[HSE06] O6Pb2SnZr (P4/mmm): calculated band gap = 3.59 eV
[TM] HgO6Ta2 (P42/mnm), -3% equibiaxial strain in (001): calculated band gap = 2.30 eV
[HSE06] Bi2Lu3P (P-3m1), (0001) plane strained biaxially by -2.25%, remaining dimensions unchanged: calculated band gap = 0.00 eV
[PBEsol] Bi2PTi6 (P-62m): calculated band gap = 0.00 eV
[PET-OMAD-S (machine-learned potential)] CPb2Sn (Ama2), +1.5% equibiaxial strain in (001): energy relative to the unstrained cell = 3.118 meV/atom, mean in-plane stress, positive in tension = 1.215 GPa
[PBEsol+DMFT] Co3CuNi2 (C2/m): largest lasting moment of a d shell in the paramagnet = 0.956 μB, largest instantaneous moment of a d shell = 1.655 μB, mass enhancement of the quasiparticles = 2.421
[HSE06] AlSn2TaO6 (Fm-3m): calculated band gap = 2.78 eV
[HSE06] Ca2MnS3 (C2/m), at 6 GPa: net magnetic moment = 0.00 μB/atom
[HSE06] NiV11 (Immm) (remark: doubtful: the average over energy may be far from the value at the Fermi level itself, and can even change the other way): density of states within about 0.4 eV of the Fermi level = 0.851 states/eV per atom
[r2SCAN] Co7Mo (P-6m2) (remark: doubtful): net magnetic moment = 1.21 μB/atom
[PBEsol+DMFT] Fe5RhPt2 (I4/mmm), +2% biaxial strain in the (001) plane, other dimensions held: largest lasting moment of a d shell in the paramagnet = 2.398 μB, largest instantaneous moment of a d shell = 2.700 μB
[PBEsol] ordered Hf2Sc0.5Ga0.5N (P-6m2): volume = 16.1 Å³/atom
[HSE06] NaNdO2 (R-3m), at 9 gigapascals: largest spin moment on one atom = 2.825 μB
[HSE06+D3] Hf3S5Se (Cm), +0.75% [010]/[100] shear strain: mean distance to the nearest neighbour = 2.538 Å, shortest distance from Hf to its first shell of neighbours = 2.520 Å, longest distance from Hf to its first shell of neighbours = 2.661 Å
[PBEsol] ordered HgS0.6Se0.2Te0.2 (R3m): volume = 22.2 Å³/atom
[TASK] NaCl-type AsY: density of states within about 0.2 eV of the Fermi level = 0.028 states/eV per atom